Within LDA, FeCo3Ga2 (space group P4/mmm) is found to have a net spin moment of 0.85 μ_B/atom.

The point defect Al$_{\mathrm{C}}$ in cubic AgBC$_4$N$_4$ (space group P$\bar{4}$3m) (1 out of 16) was studied in DD-RSH-CAM, where its calculated HOMO-LUMO gap equals 4.986 eV, its net spin magnetic moment per cell equals 1 μB and its largest atomic spin magnetic moment equals 0.731 μB.

The point defect Sc$_{\mathrm{Ti}}$ in cubic TiRhCu$_4$ intermetallic (space group F$\bar{4}$3m) (1 out of 4) was studied in r²SCAN, where its energy of substitution equals -0.53 eV.

Within PET-OMAD-S (machine-learned potential), a neutral Zr vacancy (site 1 of 3) in HfZr3Ta2N6 (space group Cm) (36-atom cell, from the pure elements) is found to have an E$_f$ of 3.47 eV.

Within PET-OMat-S (machine-learned potential), monoclinic ordered Hf$_{1.5}$Zr$_{1.5}$AlC (space group Cm) is found to have an E$_{form}$ of -0.63 eV per atom.

The point defect V$_{\mathrm{Ge}}$[0] (site 1 of 3) in hexagonal ZrCr$_6$Ge$_6$ (zirconium chromium germanide) (space group P6/mmm) (vs. pure elements, 39 atoms/cell) was studied in PBEsol, where its E$_f$ equals 2.81 eV.

trigonal VCo$_2$NiSi$_5$ (vanadium cobalt nickel silicide) (space group P3m1) was studied in SevenNet-0 (machine-learned potential) (remark: without LO-TO splitting), where its highest-frequency Γ mode without LO–TO splitting equals 368 1/cm.

Within PBEsol, the point defect F$_{\mathrm{C}}$ (9-fold site) in hexagonal TiCrC (titanium chromium carbide) (space group P$\bar{6}$2m) (1 out of 9) is found to have a mean density of states in a window of roughly ±0.4 eV centred on E$_F$ of 0.859 states/eV per atom, a net spin magnetic moment per cell of 0.001 μB and a largest atomic spin magnetic moment of 0.000 μB.

Within PBEsol, a (010) slab of monoclinic TaV$_5$C$_6$ (tantalum vanadium carbide) (space group C2/m) (13.3 Å slab) is found to have a mean density of states in a window of roughly ±0.2 eV centred on E$_F$ of 0.551 states/eV per atom.

The point defect Bi$_{\mathrm{S}}$ (next to 3 Pt) in a sheet of VPt$_3$S$_2$Se$_6$ (1 out of 6) was studied in PBEsol, where its net spin magnetic moment per cell equals 2.007 μB and its largest atomic spin magnetic moment equals 0.896 μB.

Within PBEsol, Li3Al2GaS6 (space group Cm) is found to have a bulk modulus K of 63 GPa.

Within SevenNet-l3i5 (machine-learned potential), the (11-20) surface of BaPtTeO6 (space group P312) (10.5 Å film) (remark: doubtful: the cells may differ in a second way, such as a distortion that only some of them made, so their differences needn't come from the stated change) is found to have a γ$_{surf}$ of 0.90 J/m^2.

Within optB88-vdW, a neutral Zn interstitial in Ca2Pt4ZnSn3 (space group P-4m2) (30-atom cell, from the pure elements) (remark: doubtful: it includes the strain energy of another functional's geometry) is found to have an E$_f$ of 1.17 eV.

Within LDA, a (10$\bar{1}$1) slab of trigonal Mg$_2$LaAs$_2$ (magnesium lanthanum arsenide) (space group P$\bar{3}$m1) (10.0 Å slab) is found to have a mean density of states in a window of roughly ±0.2 eV centred on E$_F$ of 0.471 states/eV per atom.

Within SevenNet-l3i5 (machine-learned potential), the point defect V$_{\mathrm{Ge}}$[0] in trigonal La$_3$RhAl$_3$Ge$_2$ (lanthanum rhodium aluminum germanide) (space group P31m) (vs. pure elements, 27 atoms/cell) is found to have an E$_f$ of 1.58 eV.

A (101) slab of tetragonal V$_2$MoO$_6$ (vanadium molybdenum oxide) (space group P4$_2$/mnm) (8.1 Å slab) was studied in PBEsol, where its electron affinity (EA) equals 5.49 eV.

Within PBEsol, orthorhombic ordered LaZn$_3$Si$_{0.5}$Ge$_{0.5}$ (space group Amm2) is found to have a volume per atom of 18.4 Å³ per atom.

A neutral F interstitial in Pb8S3Se3Te2 (space group Pm) (32-atom cell, from the pure elements) was studied in r²SCAN+rVV10, where its E$_f$ equals -2.21 eV.

Within MACE-MPA-0 (machine-learned potential), the (100) surface of ScIn3GaN5 (space group Imm2) (6.9 Å film) (remark: doubtful: the cells may differ in a second way, such as a distortion that only some of them made, so their differences needn't come from the stated change) is found to have a γ$_{surf}$ of 1.21 J/m^2.

Within HSE06, the point defect V$_{\mathrm{Si}}$[0] (site 1 of 5) in orthorhombic ordered Sn$_{0.0625}$Si$_{0.4375}$Ge$_{0.5}$ (space group Pmm2) (vs. pure elements, 32 atoms/cell) (remark: doubtful: it includes the strain energy of another functional's geometry) is found to have an E$_f$ of 2.08 eV.

The point defect Hg$_{\mathrm{Al}}$ (5-fold site) in orthorhombic Ca$_2$Au$_4$AgAl$_3$ intermetallic (space group C222) (1 out of 9) was studied in r²SCAN+rVV10, where its energy of substitution equals 0.80 eV.

Within optPBE-vdW, tetragonal Rh$_3$Ni intermetallic (space group I4/mmm) (remark: doubtful: it includes the strain energy of another functional's geometry) is found to have an E$_{form}$ of 0.05 eV per atom.

The point defect Se$_{\mathrm{N}}$ (site 1 of 4) in monoclinic Sr$_2$TaN$_3$ (strontium tantalum nitride) (space group C2/c) (1 out of 12) was studied in PBEsol, where its net spin magnetic moment per cell equals 0.938 μB and its largest atomic spin magnetic moment equals 0.169 μB.

hexagonal GdGa$_2$ intermetallic (space group P6/mmm) was studied in PBEsol, where its mean density of states in a window of roughly ±0.2 eV centred on E$_F$ equals 0.476 states/eV per atom, its Fermi velocity averaged over the Fermi surface equals 5.160 10⁵ m/s, its electron spin polarization in an energy window around E$_F$ equals -18.83 % and its largest atomic spin magnetic moment equals 7.070 μB.

Within HSE06, a (100) slab of tetragonal LaPdSi (lanthanum palladium silicide) (space group I4$_1$md) (8.5 Å slab) is found to have a workfunction of 3.25 eV.

Within PBEsol, pyrite-type PtN$_2$ is found to have an electron effective mass m* of 0.70 m_0.

Within PBEsol, the point defect V$_{\mathrm{Ti}}$[0] in tetragonal Ba$_3$Ti$_2$O$_6$ (barium titanium oxide) (space group I4/mmm) (44-site supercell) is found to have a mean density of states in a window of roughly ±0.4 eV centred on E$_F$ of 0.291 states/eV per atom.

NbN (space group P-62m) was studied in r²SCAN, where its a-axis lattice constant equals 5.225 Å and its c-axis lattice parameter equals 2.909 Å.

Within HSE06, a (110) slab of tetragonal Zr$_2$NbPd intermetallic (space group P4/mmm) (7.1 Å slab) (remark: doubtful: it includes the strain energy of another functional's geometry) is found to have a γ$_{surf}$ of 2.00 J/m^2.

The point defect Sn$_{\mathrm{Al}}$ (site 1 of 4) in rhombohedral CuAl$_3$ intermetallic (space group R$\bar{3}$m) (1 out of 24) was studied in r²SCAN, where its energy of substitution equals 1.22 eV.

Within r²SCAN, a (001) slab of tetragonal SrIr$_4$Ga$_2$Ge$_4$ (strontium iridium gallium germanide) (space group I$\bar{4}$2m) (13.4 Å slab) is found to have a mean density of states in a window of roughly ±0.2 eV centred on E$_F$ of 0.344 states/eV per atom.

The point defect V$_{\mathrm{C}}$[0] (site 2 of 2) in tetragonal W$_4$C$_3$ (tungsten carbide) (space group I4/mmm) (35-atom host supercell, C-rich regime) was studied in r²SCAN, where its E$_f$ equals -0.48 eV.